Simulation summary

[DFT-PBEsol] BaMnAu2 (P4/mmm, tetragonal), (110) surface plane, 9.7 Å thick: nearest-neighbor distance averaged over all atoms = 2.862 Å, slab thickness between the outermost nuclei = 8.415 Å, separation of the closest pair of atoms = 2.642 Å
[DFT (LDA)] ZrTa3C4 (Pm-3m, cubic), B-for-C substitution (next to 4 Ta and 2 Zr), 1 out of 16 (remark: doubtful): density of states within about 0.4 eV of the Fermi energy = 0.298 states/eV per atom
[DFT-PBEsol] Cu2Ga2Se3S (I4/mmm): atomic volume = 17.3 Å3/atom
[PBE+D3(BJ)] Sb2SeSI2 (Pmc2_1, orthorhombic) (remark: doubtful): harmonic average of the effective mass of holes over crystal directions = 0.776 mₑ
[DFT-PBE] Na4OBr2 (I4/mmm, tetragonal), (001) surface plane, 14.5 Å thick: calculated minimum direct energy gap = 2.196 eV
[r2SCAN+SOC] RuCuAl4 (I422, tetragonal), (100) surface plane, 8.9 Å thick: density of states within about 0.2 eV of the Fermi energy = 0.504 states/eV per atom
[DFT-PBE] Ca2Pd2Ge (Fdd2, orthorhombic), (100) surface plane, 7.4 Å thick: density of states within about 0.2 eV of the Fermi energy = 0.651 states/eV per atom
[DFT-r2SCAN] TlGeI3 (Cmcm, orthorhombic): cell length a = 4.401 Å, length of lattice vector b = 14.82 Å, cell length c = 11.42 Å
[DFT (LDA)] Sn2Pb3Si3 (P3m1, trigonal), P-for-Si substitution (site 1 of 3), doped with 16.7% phosphorus: density of states within about 0.4 eV of the Fermi energy = 0.224 states/eV per atom
[PET-OMAD-S (machine-learned potential)] HfZrN (Pmn2_1, orthorhombic) (remark: without LO-TO splitting): top zone-centre optical mode = 534 1/cm
[DFT-PBEsol] Mg3CdZn2O6 (P3m1, trigonal), N-for-O substitution (site 2 of 6), doped with 4.17% nitrogen: cell length a = 3.045 Å, cell length c = 15.06 Å, mean distance between the dopant and its 6 nearest neighbours = 2.125 Å, change in average atomic volume = 0.287 %
[PBE0] MoSeTe (P6_3mc, hexagonal), 2D slab, 1 layer thick (remark: doubtful): electron affinity χ = 3.06 eV
[HSE06@PBE] ZrOSe (P4/nmm), (100) surface, 5.5 Å film: calculated band gap = 1.82 eV
[DFT-PBE] SnSe2 (tin diselenide), 2D slab, biaxially strained in-plane by +0.5%: electron affinity χ = 5.28 eV
[DFT-PBEsol] CoCuAl2 (P4/mmm, tetragonal), (110) surface plane, 8.2 Å thick: density of states within about 0.2 eV of the Fermi energy = 0.521 states/eV per atom, spin polarisation in the vicinity of the Fermi level = -10.12 %, maximum atom-resolved spin moment = 0.448 μB
[DFT-PBEsol] InAlN2 (P3m1, trigonal): ΔEf = -0.66 eV/atom
[DFT-PBE] In3P2Sb (Imm2, orthorhombic), (010) surface plane, 12.9 Å thick: ionization energy = 4.64 eV
[DFT-HSE06] SrCaZrTiO6 (I-4, tetragonal): calculated band gap = 4.30 eV
[PET-OMAD-S (machine-learned potential)] W3MoSi8 (Cmmm): atomic volume = 13.4 Å3/atom
[DFT (LDA)] HfTiN2 (P1), neutral Hf vacancy (site 3 of 3), 24-atom cell: density of states within about 0.4 eV of the Fermi energy = 0.336 states/eV per atom
[SevenNet-l3i5 (machine-learned potential)] MgBe3O4 (Cm, monoclinic): atomic volume = 8.2 Å3/atom
[DFT-PBE] WTe2 (tungsten ditelluride), 2D slab: density of states within about 0.4 eV of the Fermi energy = 0.218 states/eV per atom
[DFT-PBE] BiSbSe2I2 (Pmc2_1, orthorhombic): electron effective mass m* = 0.26 mₑ
[r2SCAN+rVV10] Pb2SnSe3 (I4/mmm, tetragonal), (100) surface plane, 8.6 Å thick: electron affinity χ = 3.68 eV
[DFT-PBEsol] Na3AgTa2Sb2O12 (R3, rhombohedral): electron effective mass m* = 0.47 mₑ
[DFT-r2SCAN] InAs, (110) film, about 9 Å thick, with Sb for the outermost As: electron affinity χ = 3.74 eV
[DFT-PBEsol] wurtzite cadmium sulfide, (11-20) surface plane, 4.1 Å thick: ionization energy = 6.16 eV [lab value: CdS (P63mc): ionisation energy 7.21 eV]
[DFT-HSE06] rock-salt barium telluride (Fm-3m, cubic), (110) surface plane, 9.8 Å thick: ionization energy = 4.49 eV [lab value: BaTe (cubic, Fm-3m): ionisation energy 4.8 eV (298 K, photoelectric threshold)]
[optB88-vdW] In2AlNSb2 (P3m1, trigonal), (11-20) surface plane, 4.1 Å thick: electron affinity χ = 3.56 eV
[MEAM (force field)] 4H-Ag (P63/mmc), (0001) surface, 4.8 Å film: surface energy per unit area = 0.82 J m-2 [lab value: Ag (Fm-3m): mean surface energy 1.14 J/m² (crystal-vapour)]
[DFT-r2SCAN] K2PtC2 (P-3m1, trigonal), Co-for-Pt substitution, 1 out of 6: cell length a = 5.138 Å, cell length c = 5.177 Å, mean distance between the dopant and its 2 nearest neighbours = 1.901 Å, change in average atomic volume = -0.248 %
[DFT-PBE] YIn2N3 (P-3m1), (10-10) surface, 11.8 Å film: surface energy per unit area = 2.15 J m-2